First-principles data

With r2SCAN+rVV10//rev-vdW-DF2, we obtain for the dissociation of adsorbed HCOOH into adsorbed COOH and H on CH2CHCH2-precovered Ru(0001) (2.9 CH2CHCH2 per nm²) (periodic surface cell of 1.02 square nanometres) (remark: the same calculation in rev-vdW-DF2 missed its lab check on clean surfaces' barriers) a barrier height from the adsorbed reactant to the transition state of 0.09 eV, an Ea,rev (from separately adsorbed products) of 1.09 eV and a transition-state energy relative to that on the clean surface, both referenced to the gas phase of 0.08 eV.
With optB86b-vdW on r2SCAN geometries, we obtain for Ta migration by the vacancy mechanism in MoP [P-6m2] (on Mo's site, paired with a vacancy of Mo) (remark: not checked against measurements; a structure wasn't relaxed in its final electronic state) an Eb(solute–vacancy), with Eb > 0 for attraction of 0.08 eV.
Calculations on the rupture of the Sc–O linkage of Sc(OH)2(H2O)–OSi(OH)3 (a molecular model of scandium silicate) on reaction with H3PO4 in water (1 M etchant, 3 more waters treated explicitly, bond from the metal to the incoming group forms first) with LC-ωPBE-D3(BJ)/SMD//B3LYP-D4 (remark: this method missed its lab check; the metal has fewer neighbors than in many solids, so may react far more easily than its film; the metal may hold too few waters; ωB97M-V's barriers on metals are below measured ones; forms with a further bridge, which can be much lower, were left out) yield a largest free energy barrier at 25 °C measured from the reactants or any preceding minimum of 49.9 kJ mol⁻¹ and a log10 of the Eyring rate constant per bond (s⁻¹) at 25 °C and 1 M etchant of 4.0.
Calculations on AlN (P63mc) at a doping level of 1.3×10²¹ cm⁻³ (2.78% substitution of Al by Tl) (periodically repeated neutral dopants, lattice constants fixed at the undoped r2SCAN values, no SOC) with TASK on r2SCAN geometries (remark: not checked against measurements) yield a VBM shift upon doping, with host-core alignment of 0.047 eV, a Bloch spectral weight of the VB edge of 83 % and a Tl character at the top of the valence band of 3.6 %.
With r2SCAN ΔSCF on r2SCAN+rVV10 geometries, we obtain for an N atom (in C3H9AlN; bonded to 3 C and Al) of reacted AlH3(NMe3) (split into C3H11AlN (on Ir and O) and H (on Ir)) on O-covered Ir(111) (0.25 ML, fcc sites, 2×2) (areal coverage of 0.98 per square nanometer) (remark: not checked against measurements; other products may be lower; the hole is probably overscreened in this small cell) a core-level N 1s binding-energy shift (relative to N bonded to 3 C and Al in gaseous AlH3(NMe3), after adding the adsorbate-free surface's work function) of 0.74 eV and a final-state (screening) part of the N 1s shift (relative to N bonded to 3 C and Al in gaseous AlH3(NMe3), after adding the adsorbate-free surface's work function) of -1.60 eV.
With rev-vdW-DF2//r2SCAN+rVV10, we obtain for the reaction (O)2Sn(NMe2)2* + H2O → (O)2Sn(NMe2)(OH)* + HNMe2 (co-reactant's ligand exchange; following O-H* + Sn(NMe2)4 → O-Sn(NMe2)3* + HNMe2 and then O-H* + O-Sn(NMe2)3* → (O)2Sn(NMe2)2* + HNMe2; the grafted Sn is bonded to two O of the surface) on amorphous SiO2 with 4.1 OH per nm² (1.45 nm² cell) (remark: not checked against measurements; one patch of a glass that a learned potential made) an adsorption energy E_ads of the reactant (negative = exothermic) of -0.66 eV, an E(separated products) − E(separated reactants) of 0.04 eV, a net energy change from isolated reactants to isolated products at the most favorable site examined of -0.22 eV, an energy of reaction with all products still adsorbed, relative to the isolated reactants of -1.40 eV and a ΔE_des (gaseous product) of 1.44 eV.
Calculations on Sc on Hf's site near the interface of amorphous HfO2 on amorphous InGaZn4O7 (0.7 Å into the amorphous HfO2 from interface 1, at a site bonded to 5 O) with r²SCAN (remark: one site in one model; involves a charge at which the stack's own anions bond to each other; the same calculation in HSE06 missed its lab check) yield an effective correlation energy U_eff at charge state 0 of 0.17 eV.
With transition-state theory on rev-vdW-DF2//r2SCAN+rVV10, we obtain for the reaction O-H* + SiHMe(OEt)2 → O-SiHMe(OEt)* + EtOH (first ligand exchange) on hydroxylated α-Al2O3(0001), with 15.3 bridging OH per nm² (1.37 nm² cell) (remark: r2SCAN+rVV10 missed its lab check on barriers; a higher saddle may lie on the way) a log10(kf/s⁻¹) at 100 °C starting from the adsorbed pre-reaction complex of 1.1, a log10(kf/s⁻¹) at 200 °C starting from the adsorbed pre-reaction complex of 3.4, a log10(kf/s⁻¹) at 300 °C starting from the adsorbed pre-reaction complex of 4.9 and a log10(kf/s⁻¹) at 400 °C starting from the adsorbed pre-reaction complex of 5.9.
With PBEsol, we obtain for the band of the umbrella of CH3 bonded to C (mixed with the antisymmetric deformation of CH3 bonded to C; the higher in wavenumber of 2 such; one mode per cell) at the reacting site before the step Et* → CH2=CH2* + H* (earlier: Et is adsorbed alone) on bare molybdenum (110) substrate (slab model with a cell area of 1.1 nm²) (remark: such values missed their lab check in r2SCAN+rVV10) a harmonic vibrational wavenumber ν̃ of 1559 cm^-1.
Calculations on one NO molecule in carbon-doped oxide (SiCOH) with one CH3 per Si (amorphous Si22C22O33H66 model) (at the limiting aperture of a single model cell, centered 1.68 Å from the closest atom of the undeformed glass, with a nearest contact of 2.50 Å from diffusant O to network H) with PBE0-D3(BJ) on r2SCAN+rVV10 geometries (remark: not checked against measurements; the glass is a bond-switching model; the search can miss sites where the gas takes an electron or reacts; what the saddle joins is unconfirmed; one of the path's saddles is unconfirmed, so the barrier may be too low; a lower path may be missing; the top is approximate, as no saddle converged) yield a permeation barrier (highest point on the lowest-barrier path through the glass, relative to the free gas) of 0.12 eV and an Ea for diffusion (highest transition state on the easiest route through the glass vs. the most stable site) of 0.34 eV.
With rev-vdW-DF2, we obtain for adsorbed HI on Si-terminated NiSi2(111) carrying 6.9 pre-adsorbed I per nm² (periodic surface cell of 1.15 square nanometres) (remark: an adsorbed state may be short-lived) an adsorbate I–H bond length of 1.64 angstrom.
With r²SCAN, we obtain for NaCl [Fm-3m] (in shear on (110) along [1-10], other stresses relaxed) (remark: past the first instability in r2SCAN) a relative change in shear-plane spacing at 14.9% shear strain of 3.6 %, a relative change in shear-plane spacing at 15.8% shear strain of 4.0 %, a relative change in shear-plane spacing at 16.6% shear strain of 4.4 %, a relative change in shear-plane spacing at 17.5% shear strain of 4.9 %, a relative change in shear-plane spacing at 18.4% shear strain of 5.3 % and a relative change in shear-plane spacing at 19.2% shear strain of 5.8 %.
Calculations on a niobium–lanthanum defect pair (Nb_{Zr}–La_{Zr}) in monoclinic zirconium dioxide [P21/c] (most stable configuration of each charge state) with DD-r2SCAN (remark: not checked against measurements) yield a relaxation volume ΔV_rel of the 0 charge state of 9.3 Å^3, a formation energy sensitivity to equibiaxial tensile strain in the (001) plane for the defect with charge 0, ∂E_form/∂ε of -158 meV/% and a strain coefficient of the formation energy for uniaxial stress along [100], tension positive, charge state q = 0 of -47 meV/%.
Calculations on 5L-WS2 in the AbA BcB AbA CaC AcA configuration (stacking order: bottom → top, anions: uppercase) with optB86b-vdW (remark: not checked against measurements; this method probably binds layers somewhat too strongly) yield an Eb per interface of 25.18 meV Å⁻².
Calculations on the gas-phase dissociation PMe2(NHtBu) → PMe(NHtBu) + CH3 with CCSD(T)//ωB97X-D3(BJ) (remark: not checked against measurements) yield a ΔE_diss(0 K) of 2.94 eV.
Calculations on a near-interface N vacancy with incorporated H in the Si3N4/Si(001) stack (at a depth of 2.1 Å in amorphous Si3N4 from interface 1) with HSE06 (remark: one site in one model; the defect moves or rebonds away from this site) yield a net spin magnetic moment in charge state 0 of 0.00 μB, a minimum bond length at the H atom (H–Si bond), charge state 0 of 1.476 angstrom and a Q(H) from IAO analysis, charge state 0 of -0.16 e.
With r2SCAN with HSE06 band edges, we obtain for vanadium at the aluminum position in monoclinic ordered Sc0.125Al0.875N [Cm] (ordered alloy, Wyckoff position 2a, coordinated by 4 N at an average distance of 1.91 Å) (remark: this method missed its lab check) a max. stable charge state q of 2 e.
With HSE06 at r2SCAN's lattice, we obtain for a boron–boron defect pair (B_{Si}–B_{Si}) in 4H-silicon carbide (4H polytype, charge -1, C1 symmetry, local vibrational mode: the 2nd highest of 5, mostly of atoms other than the defect's B and B, in a phonon gap) (remark: its lab check passed, but had no case like this) an ω_harm of 721 cm^-1.
Calculations on the reaction TiCpCl2* → TiCpCl* + Cl* on Si/Ti-terminated Ti5Si3(0001) with harmonic transition-state theory on optB88-vdW//rev-vdW-DF2 (remark: the same calculation in rev-vdW-DF2 missed its lab check on barriers; the program warned about an electronic state; an adsorbate's ring lies on the surface, and has nearly left its metal) yield a log10 kf(200 °C) in s⁻¹ of 9.1, a log10 kf(300 °C) in s⁻¹ of 9.8 and a log10 kf(400 °C) in s⁻¹ of 10.2.
Calculations on cubic equiatomic iron-cobalt [Pm-3m] (tensile axis ∥ [111], all other σij = 0) with PBEsol (remark: past the first instability in PBEsol) yield an ε_trans (⊥ load, ⊥ [1-10]) at ε_axial = +35% of -7.1 %.
With RPBE//rev-vdW-DF2, we obtain for the reaction SiH2Cl2* → SiH2Cl* + Cl* on Si-terminated IrSi(011) (axes b < a < c) precovered with 7.6 Si per nm² (1.57 nm² cell) an ETS relative to the gas-phase reactant of 0.85 eV.
With DD-RSH-CAM, we obtain for lithium at the aluminum position (Li_{Al}) in cubic ordered Ga0.75Al0.25P [P-43m] (ordered phase of the alloy) a dNN(Li–P) at q = -2 of 2.34 angstrom and an off-center distance of the Li dopant, charge state -2 of 0.01 angstrom.
Calculations on the reaction Si3H8* → SiH3SiH2SiH2* + H* on Si-terminated MnP-type RhSi(011) (axes b < a < c) precovered with 4.4 CH2CHCH2 per nm² (periodic surface cell of 1.58 square nanometres) with optB88-vdW//rev-vdW-DF2 (remark: the same calculation in rev-vdW-DF2 missed its lab check on clean surfaces' barriers; the layer rearranges into a higher form than its reference, and a lower one may exist; the clean surface was searched harder than the layer; it binds differently on the clean surface) yield a transition-state energy relative to that on the clean surface, both referenced to the gas phase of 2.07 eV.
Calculations on a Zn atom (neighbours O at 1.95, 1.97, 1.97, 2.12 and 2.37 Å; nearest metal Zn at 2.69 Å; 4.79 Å from the defect) at an O vacancy holding one H (charge 0; as H on metal; the missing O was bonded to 1 Ga and 2 Zn; nearest metals Zn at 1.2 Å, Ga at 1.7 Å, Zn at 2.5 Å, Zn at 3.3 Å and Ga at 3.4 Å) in amorphous gallium zinc oxide with an atomic Ga:Zn ratio of 1:2 with LAK on r2SCAN geometries (remark: a learned potential made the glass; it may ionize in a larger cell; this form is never the stable one in HSE06) yield a s-channel spin population in the atom's projector augmented-wave sphere of 0.004 electrons, a p-projected spin density integrated over the atomic PAW sphere of 0.003 electrons and a nd↑ − nd↓ in the atom's PAW sphere of 0.003 electrons.
With rev-vdW-DF2, we obtain for atomic I adsorbed on Si-terminated tetragonal MoSi2(112) precovered with 2.4 (CH3)3CN per nm² (1.65 nm² cell) (remark: this method missed its lab check on clean surfaces; the clean surface's cell may differ in width) a weakening of adsorption relative to the clean surface (positive if weaker) of 0.19 eV.
Calculations on palladium at the aluminum position (Pd_{Al}) in cubic ordered In0.75Al0.25As [P-43m] (ordered phase of the alloy) with DD-RSH-CAM yield a max. stable charge state q of 1 e.
With r2SCAN ΔSCF on r2SCAN+rVV10 geometries, we obtain for a C atom (bonded to O and Mo; one of 5 alike) of intact adsorbed Mo(CO)6 on pristine MgO(100) (areal coverage of 0.71 per square nanometer) (remark: not checked against measurements; a bond of the surface opens) an initial-state part of the C 1s shift (relative to C bonded to O and Mo in gaseous hexacarbonylmolybdenum) of -1.10 eV.
With r2SCAN on r2SCAN+rVV10 geometries, we obtain for the reaction Si-N + HBr → Si-Br + H-N of one molecule with one Si-N bond in amorphous Hf2Si2O5N2 network (lowest value found among bonds of this type) (remark: barely checked against measurements; a learned potential made the glass; probably about 0.2 eV too low, to judge by coupled cluster on molecules; the search is unsure in glasses with a metal; the molecule may have easier ways to react; the attacked bond doesn't fully break; a higher saddle may lie on the way) a barrier height ΔE‡ relative to the infinitely separated molecule and glass of 2.22 eV.
With HSE06-D3//r2SCAN+rVV10, we obtain for TaCl5 on C-type (bixbyite) Y2O3(111) after fluorination to 3.1 bridging F per square nanometre (adsorbed as the whole molecule, 0.52 per square nanometre) (remark: not checked against measurements) an adsorption energy E_ads (negative = exothermic) of -3.51 eV.
With PBEsol ΔSCF on r2SCAN geometries, we obtain for a hydrogen–hydrogen defect pair (H_{i}–H_{i}) in alpha-quartz germania [P3121] (charge 0, atom: Ge with 4 O at 1.74 to 1.75 Å, 3.4 Å from the defect) (remark: such values missed their lab check) a Ge 2p binding energy shift with respect to the pristine bulk of -0.04 eV.
With HSE06 ΔSCF, we obtain for a Si atom (bonded to 1 F at 1.58 Å, 2 O at 1.64 to 1.65 Å and 1 N at 1.75 Å; bonded to the added F; 2.4 Å into the amorphous Si4O5N2 from the interface) at an O vacancy with added F (charge 0; spin moment 1 μB; 2.1 Å into the amorphous Si4O5N2 from the interface) in a stack of Si4O5N2 on (001)-oriented Si (remark: atoms' shifts narrowly missed their lab check; one small model of the interface; the mean of any spin-split line; the frozen core made Si's shifts 12% too large in test molecules) a XPS binding-energy shift of Si 2p from the same atom's defect-free value of 0.42 eV.
With r²SCAN, we obtain for a hydrogen–vacancy defect pair (H_{i}–v_{N}) in h-boron nitride [P63/mmc] (at the measured lattice, charge 0, atom: N with 3 B at 1.46 to 1.51 Å, 2.4 Å from the defect) (remark: the vacancy's electrons may be shared out unevenly) a ground-state Bader charge of N of -2.19 e and a Δq_Bader(N) relative to the pristine bulk of 0.03 e.